DFT results

Task: estimate the SevenNet-l3i5+D3(BJ) (machine-learned potential) result for GeZr4S3Se7 [No. 156].
Answer: lowest optical-branch frequency at the BZ center (negative for an imaginary mode) 13.04 cm⁻¹

Q: What does Stillinger-Weber (force field) give for ordered HgS0.4Se0.6 [No. 160]?
A: The bulk modulus B is 58 GPa.

Task: estimate the r2SCAN result for ZrTa3Ga2 [Fmm2].
Answer: λ 0.467 and electronic mean free path ℓ at 300 K 4.368 nm

Q: What does r2SCAN give for ordered Ba0.5Sr0.5CoGaSn2 [No. 38]?
A: The formation energy per atom is -0.31 eV per atom.

Q: What does SOGGA11 give for YSc2Al2N5 [No. 139] (remark: doubtful: the gap is so narrow that the bands may be inverted)?
A: The reciprocal of the direction-averaged inverse hole effective mass is 0.346 m_e.

Q: What does evGW@r2SCAN give for KAuGe2 [No. 123]?
A: The theoretical E_gap is 1.58 eV.

Q: What does HSE06+D3(BJ) give for Ge3Ga3Sb3SeS2 [No. 157] (+2% uniaxial strain parallel to [11-20])?
A: The theoretical minimum direct band gap is 0.699 eV, the E_strained − E_unstrained is 2.592 meV/atom and the uniaxial stress σ (positive in tension) is 1.613 GPa.

Q: What does r2SCAN+SOC give for Cu2HgSnSe2Te2 [No. 42] (+1% axial strain along [010] at fixed cross-section)?
A: The density of electronic states g(E) within roughly 0.2 eV on either side of the Fermi level is 0.072 states/eV per atom.

Q: What does SG4 give for FeCu2Ga4 [No. 139] (-1% (100) biaxial strain)?
A: The density of electronic states g(E) within roughly 0.2 eV on either side of the Fermi level is 0.476 states/eV per atom, the E_strained − E_unstrained is 2.376 meV/atom and the average in-plane stress (tensile positive) is -2.654 GPa.

Q: What does r2SCAN+SOC give for CuZn3 [No. 139]?
A: The mean atomic volume is 13.1 Å3/atom.

Task: estimate the PBEsol result for OsGaIn [No. 107].
Answer: lowest optical-branch frequency at the BZ center (negative for an imaginary mode) 122.2 cm⁻¹

Q: What does r2SCAN give for MgScRuCu [No. 216]?
A: The mass per unit volume is 6.186 g/cm³, the average nearest-neighbor distance is 2.732 angstrom, the unit cell dimension a is 6.309 angstrom and the average nearest-neighbor distance at the 8-coordinate Ru site is 2.732 angstrom.

Q: What does r2SCAN give for KBrCl2 [R-3m] (+3% shear strain between [1-100] and [0001])?
A: The lowest optical-branch frequency at the BZ center (negative for an imaginary mode) is 82.16 cm⁻¹, the direction-averaged optical dielectric constant is 2.509 and the mean long-wavelength refractive index is 1.584.

Task: estimate the HSE06 result for Zr4RuAlN2 [P-6m2].
Answer: density of electronic states g(E) within roughly 0.2 eV on either side of the Fermi level 0.374 states/eV per atom

Task: estimate the AM05 result for Y2InN [No. 194].
Answer: density of electronic states g(E) within roughly 0.2 eV on either side of the Fermi level 0.598 states/eV per atom

Task: estimate the PBEsol result for B2CS [No. 122].
Answer: mean atomic volume 8.7 Å3/atom